First-principles data

| Formula | Case | Functional | Remark | Result |
|---|---|---|---|---|
| scission of surface-bound COH into surface-bound OH and a carbon adatom on Mo(321) | - | rev-vdW-DF2 | this method missed its lab check | activation energy from the adsorbed reactant 0.31 eV |
| Cl at the Σ9 symmetric tilt GB in fcc Rh with boundary plane (221) and tilt axis [11̄0] | substitutional at Rh site, 4.62 solute atoms/nm² | r2SCAN + Landauer transport | this method missed its lab check on pure metals' clean boundaries; the solute changed the boundary's structure; may not be converged | excess specific resistance relative to the clean boundary 0.13 fΩ m²; RA 0.535 fΩ m²; average probability of electron reflection 54.7 %; Landauer G/A 1.023 ×10¹⁵ S/m² |
| w-Al₀.₇₅₀Sc₀.₂₅₀N with a 180° domain wall on (101̄0) | zigzag inversion domain boundary (IDB*), single random configuration of 216 sites | r2SCAN+rVV10 | - | average length of the bonds formed by Al within a ferroelectric domain 1.904 Å; average length of the bonds formed by Sc within a ferroelectric domain 2.071 Å; l_av(Al), domain wall 1.897 Å; l_av(Sc), domain wall 2.089 Å |
| the gas-phase dissociative electron attachment e⁻ + LaMe2 → LaMe + CH3⁻ | - | ωB97M-V//ωB97X-D3(BJ) | not checked against measurements | thermodynamic threshold (T = 0 K) 2.46 eV |